| compound | space group | case | theory | remark | result |
|---|---|---|---|---|---|
| VWO4 | Pmn21 | 2 + 2 superlattice | MACE-MPA-0 (machine-learned potential) | doubtful: it relaxed to a cell whose proportions differ from the given one's by over 8% | Debye temperature (elastic) 365.9 K |
| CaPbCu4O6 | P21/m | 2/2 SL | SevenNet-l3i5 (machine-learned potential) | - | bulk modulus 58 GPa |
| SrNiRuSiGe | Imm2 | 3/3 SL | r²SCAN | - | formation energy -0.60 eV per atom |
| TaNb2WGa2 | P4mm | 1/1 SL | HSE | doubtful: it includes the strain energy of another functional's geometry | formation energy -0.17 eV per atom |
| LaNiGe2 | Cmcm | - | mBEEF | - | electronic density of states near the Fermi level (within about 0.4 eV) 0.431 states/eV per atom |
| ZrTiMn2Co2Ga2 | P-4m2 | 2/2 SL | r²SCAN | doubtful: it includes the strain energy of another functional's geometry | formation energy -0.24 eV per atom |
| Hf4ZrTiN2 | Cmmm | 1/1 SL | PET-OMAD-S (machine-learned potential) | - | volume per atom 16.6 A^3/atom |
| ordered AlSb0.5As0.5 | P-3m1 | 2/2 SL | HSE | - | electronic density of states near the Fermi level (within about 0.4 eV) 0.268 states/eV per atom |